{"compound": "tetragonal NbAlBa2O6", "space_group": "P4/mmm", "method": "PBEsol", "remark": "doubtful: the gap is so narrow that the bands may be inverted", "conduction-band effective mass [mₑ]": 0.40}
{"compound": "rhombohedral Mg2NCl", "space_group": "R-3m", "system": "applied [11-20]–[1-100] shear of +4.5%", "method": "LDA", "conduction-band effective mass [mₑ]": 0.23}
{"compound": "SnO", "system": "two-dimensional (2D) nanosheet, uniaxially strained by +3% along a shortest lattice vector", "method": "LDA (VWN)", "conduction-band effective mass [mₑ]": 0.96}
{"compound": "W3MoS6Se2", "space_group": "P3m1", "system": "+3% uniaxial strain along [11-20]", "method": "optB88-vdW", "conduction-band effective mass [mₑ]": 0.66}
{"compound": "monoclinic Zn3CdO4", "space_group": "Cm", "method": "PBEsol", "remark": "doubtful: the gap is so narrow that the bands may be inverted", "conduction-band effective mass [mₑ]": 0.07}
{"compound": "monoclinic LiBO2", "system": "(001) biaxial strain, ε = -0.5%", "method": "GLLB-SC", "conduction-band effective mass [mₑ]": 0.67}
{"compound": "tetragonal Ti2SrCaO6", "space_group": "P4mm", "method": "PBE", "remark": "doubtful", "conduction-band effective mass [mₑ]": 0.66}
{"compound": "layered perovskite TiLaKO4", "system": "(001) biaxial strain, ε = -0.8%", "method": "LDA", "conduction-band effective mass [mₑ]": 0.78}
{"compound": "trigonal Zn2MgSe3", "space_group": "P3m1", "method": "PBE", "conduction-band effective mass [mₑ]": 0.12}
{"compound": "Zn2GaAl3O8", "space_group": "R-3m", "system": "on the lattice of Zn2InAl3O8", "method": "WC", "conduction-band effective mass [mₑ]": 0.29}
{"compound": "tetragonal Hf3GeO8", "space_group": "P-4m2", "method": "r²SCAN", "conduction-band effective mass [mₑ]": 0.39}
{"compound": "trigonal Y2NAs", "space_group": "P3m1", "method": "LDA", "conduction-band effective mass [mₑ]": 0.31}
{"compound": "orthorhombic AlBN2", "space_group": "Pmm2", "method": "rSCAN", "conduction-band effective mass [mₑ]": 0.48}
{"compound": "rhombohedral InBN2", "space_group": "R3m", "method": "optB88-vdW", "conduction-band effective mass [mₑ]": 0.16}
{"compound": "monoclinic VTaO5", "space_group": "P21/m", "method": "SCAN", "remark": "doubtful", "conduction-band effective mass [mₑ]": 3.32}
{"compound": "tetragonal Cs2Ge2Cl3Br3", "space_group": "P4mm", "method": "PBEsol", "conduction-band effective mass [mₑ]": 0.12}
{"compound": "rhombohedral GaScMgO4", "space_group": "R3m", "system": "(0001) biaxial strain, ε = +1.5%", "method": "mBJ", "conduction-band effective mass [mₑ]": 0.56}
{"compound": "Ca4PdO6", "space_group": "R-3c", "system": "-3.6% biaxial strain in the (0001) plane, other dimensions held", "method": "PBE", "conduction-band effective mass [mₑ]": 1.69}
{"compound": "cubic PbCsBr3", "system": "at a pressure of 4.5 GPa", "method": "revPBE+SOC", "remark": "doubtful: the gap is so narrow that the bands may be inverted", "conduction-band effective mass [mₑ]": 0.05}
{"compound": "cinnabar (HgS)", "experimental value": "HgS (β, F-43m): electron mass 0.028 m_e", "method": "revPBE+D3(BJ)", "conduction-band effective mass [mₑ]": 0.64}
{"compound": "WMo3Te8", "space_group": "Pmm2", "system": "+2% uniaxial strain along [100]", "method": "rev-vdW-DF2", "conduction-band effective mass [mₑ]": 0.52}
{"compound": "monoclinic B12GeC2", "space_group": "Cm", "system": "ε_[001] = -2.4%, uniaxial", "method": "rev-vdW-DF2", "conduction-band effective mass [mₑ]": 0.46}
{"compound": "BaPbN2C2S2Cl2", "space_group": "Pm", "system": "-2.4% uniaxial strain along [010], other dimensions held", "method": "WC", "conduction-band effective mass [mₑ]": 0.84}
{"compound": "Ruddlesden–Popper Zr2Ba3O7", "method": "r²SCAN", "conduction-band effective mass [mₑ]": 0.54}